| formula | symmetry | functional | result |
|---|---|---|---|
| ScCsSeTe | R3m, no. 160 | PBEsol | elastic constant C13 22.99 GPa; elastic constant C33 77.67 GPa; elastic constant C44 24.37 GPa; Poisson's ratio (Hill average) 0.252; longitudinal speed of sound in a polycrystal 3.592 km/s; transverse speed of sound in a polycrystal 2.069 km/s |
| HfLaAs2 | R-3m, no. 166 | PBEsol | elastic constant C13 78.22 GPa; elastic constant C33 155.1 GPa; elastic constant C44 85.29 GPa; Drude plasma energy (mean over directions) 4.438 eV; Drude plasma energy (in the basal plane) 4.507 eV; Drude plasma energy (along c) 4.295 eV |
| BiBaKI6 | P312, no. 149 | WC | elastic constant C13 5.98 GPa; elastic constant C33 9.39 GPa; elastic constant C44 2.53 GPa; Poisson's ratio (Hill average) 0.376; longitudinal speed of sound in a polycrystal 1.694 km/s; transverse speed of sound in a polycrystal 0.755 km/s |
| BaZn2Ni | R-3m | PBEsol | elastic constant C13 23.30 GPa; elastic constant C33 87.15 GPa; elastic constant C44 8.14 GPa; Drude plasma energy (mean over directions) 4.620 eV; Drude plasma energy (in the basal plane) 5.305 eV; Drude plasma energy (along c) 2.784 eV |
| AgLi3I4 | I-42m, no. 121 | PBEsol | elastic constant C13 16.43 GPa; elastic constant C33 22.26 GPa; elastic constant C44 7.12 GPa; Poisson's ratio (Hill average) 0.375; longitudinal speed of sound in a polycrystal 2.470 km/s; transverse speed of sound in a polycrystal 1.104 km/s |
| LiCsTe | P4/nmm, no. 129 | LDA | elastic constant C13 14.53 GPa; elastic constant C33 33.37 GPa; elastic constant C44 5.69 GPa; Poisson's ratio (Hill average) 0.293; longitudinal speed of sound in a polycrystal 2.703 km/s; transverse speed of sound in a polycrystal 1.462 km/s |
| CdNiBa2 | R3m, no. 160 | PBEsol | elastic constant C13 7.54 GPa; elastic constant C33 19.38 GPa; elastic constant C44 4.49 GPa; Poisson's ratio (Hill average) 0.391; longitudinal speed of sound in a polycrystal 2.127 km/s; transverse speed of sound in a polycrystal 0.901 km/s |
| AlGa4InP6 | P3m1, no. 156 | PBEsol | elastic constant C13 41.32 GPa; elastic constant C33 166.1 GPa; elastic constant C44 41.00 GPa; Poisson's ratio (Hill average) 0.258; Vickers hardness (empirical estimate) 7.062 GPa; longitudinal speed of sound in a polycrystal 5.993 km/s |
| ordered Cd0.2Hg0.4Zn0.4S | R3m, no. 160 | PBEsol | elastic constant C13 47.88 GPa; elastic constant C33 119.6 GPa; elastic constant C44 18.32 GPa; Poisson's ratio (Hill average) 0.356; longitudinal speed of sound in a polycrystal 3.967 km/s; transverse speed of sound in a polycrystal 1.877 km/s |
| TlKI2 | R3m, no. 160 | SG4 | elastic constant C13 10.71 GPa; elastic constant C33 24.43 GPa; elastic constant C44 8.79 GPa; Poisson's ratio (Hill average) 0.319; longitudinal speed of sound in a polycrystal 2.052 km/s; transverse speed of sound in a polycrystal 1.059 km/s |
| Sr2SiO4 | I4/mmm, no. 139 | PBEsol+D3 | elastic constant C13 92.76 GPa; elastic constant C33 284.5 GPa; elastic constant C44 79.50 GPa; Poisson's ratio (Hill average) 0.245; longitudinal speed of sound in a polycrystal 7.148 km/s; transverse speed of sound in a polycrystal 4.156 km/s |
| BeCd4SSe4 | R3m | HSE06 | elastic constant C13 39.11 GPa; elastic constant C33 106.5 GPa; elastic constant C44 16.30 GPa; Poisson's ratio (Hill average) 0.357; longitudinal speed of sound in a polycrystal 3.881 km/s; transverse speed of sound in a polycrystal 1.832 km/s |